Simulation summary

1. oxidative attack of HO2⁻ on the Si–Si bond of the SiH2(OH)–SiF3 cluster model of Si in water, explicit solvation by 3 extra H2O, etchant conc. 1 M, nonconcerted oxidation, alternate mechanism to the lowest found: LC-ωPBE-D3(BJ)/SMD//B3LYP-D4 (remark: this method missed its lab check) Gibbs free energy barrier at 25 °C (largest rise from the reactants or any preceding minimum) 67.0 kJ mol⁻¹
2. aqueous cleavage of the Si-Si bond of SiF3-SiH2CH3 (a cluster model of carbon-doped silicon) by water, alternative associative route rather than the lowest found, in neat water with 3 additional explicit waters: ωB97M-V/SMD//B3LYP-D4 (remark: this method missed its lab check; a structure keeps a stray imaginary mode) Gibbs free energy barrier at 25 °C (largest rise from the reactants or any preceding minimum) 135.1 kJ mol⁻¹
3. aqueous-phase scission by HCl of the In–O linkage in the [In(OH)3–OSi(OH)3]⁻ cluster representing a silicate of indium, 3 additional explicit water molecules, 1 M pre-associated etchant, alternative to the lowest pathway found, incoming group binds to the metal first: ωB97M-V/C-PCM//B3LYP-D4 (remark: this method missed its lab check; the metal has fewer neighbors than in many solids, so may react far more easily than its film; the metal may hold too few waters; ωB97M-V's barriers on metals are below measured ones; forms with a further bridge, which can be much lower, were left out) Gibbs free energy barrier at 25 °C (largest rise from the reactants or any preceding minimum) 34.5 kJ mol⁻¹
4. Si–Ge bond oxidation reaction between SiH2(OH)-GeH3 (cluster representation of SiGe) and the aqueous H2O2/HCl system, +3 explicit H2O, [preassociated etchant] = 1 M, stepwise oxidation: ωB97M-V/SMD//B3LYP-D4 (remark: this method missed its lab check; ωB97M-V's barriers for Ge and SiGe are far above those from measured etch rates) Gibbs free energy barrier at 25 °C (largest rise from the reactants or any preceding minimum) 85.7 kJ mol⁻¹, log10 of the Eyring rate constant per bond (s⁻¹) at 25 °C and 1 M preassociated etchant -2.2